First-principles data

Compound, Space group, Case, Method, Magnetization M [μ_B/atom]
tetragonal Rb2NiBr5, I4mm, "(100) facet, film thickness 18.6 Å", r2SCAN meta-GGA, 0.12
monoclinic UVMoO6, Cm, -, r2SCAN meta-GGA, 0.56
Li2NiO3, C2/m, "(010) surface, 12.6 Å film", DFT (PBEsol), 0.11
tetragonal MnFe3Co2SnSi, P-4m2, -, HSE03, 1.59